MgHg3S3Se [R3m], (11-20) surface, 8.3 Å film
functional: HISS+SOC
ionisation energy: 6.50 eV